Computed values

Calculations on W3V2Hf2 (R-3m, rhombohedral) with PBEsol yield a near-Fermi-level density of states (DOS, window half-width ≈ 0.2 eV) of 1.213 states/eV per atom, a modulus of rigidity (Hill average) of 57.99 GPa, a Young's modulus (Voigt–Reuss–Hill average) of 159.2 GPa, an elastic stiffness constant C11 of 286.4 GPa, an elastic stiffness constant C12 of 160.3 GPa and an elastic stiffness constant C13 of 173.4 GPa.
With PBEsol, we obtain for SnGa2MgAs4 (I-42m, tetragonal) a min. optical phonon freq. at Γ (imag. as negative) of 62.30 cm-1, a directionally averaged lattice thermal conductivity κL at 300 K of 11.51 W m⁻¹ K⁻¹, a lattice thermal conductivity κL along c at 300 K of 11.56 W m⁻¹ K⁻¹ and a directionally averaged lattice thermal conductivity at 300 K without isotope scattering of 11.69 W m⁻¹ K⁻¹.
With PBEsol, we obtain for Be4Mg3Se2Te5 (R3m) a ΔHf of -0.6 eV/atom.
Calculations on NiMgO2 (Pmmm, orthorhombic) (uniaxially strained by -3% along [001]) with rigid-ion Morse (force field) yield a largest normal-mode wavenumber at the simulation cell's Brillouin-zone center of 728.2 cm-1, an E_strained − E_unstrained of 7.953 meV/atom and a stress along the uniaxial loading direction (positive for tension) of -9.606 GPa.
Calculations on NbLaBa2O6 (I4/m, tetragonal) (uniaxially strained by -0.8% along [100]) with r2SCAN yield an E_strained − E_unstrained of 0.414 meV/atom and a stress along the uniaxial loading direction (positive for tension) of -1.032 GPa.
With PBEsol, we obtain for ScNbO4 (I41/amd) a min. optical phonon freq. at Γ (imag. as negative) of -61.99 cm-1.
Calculations on Ag8TiSc (P4/m, tetragonal) with MACE-MPA-0 (machine-learned potential) yield a ΔHf of -0.1 eV/atom.
Calculations on Fe4SrBaP2As2 (Amm2, orthorhombic) with PBEsol yield a cell volume per atom of 17 Å^3/atom.